Simulation summary

Formula; Space group; System; Method; Total magnetic moment per atom [μ_B/atom]
(100)-oriented Cs2RhF4Cl2 surface; I4/mmm; d_slab = 13.8 Å; DFT (PBEsol); 0.1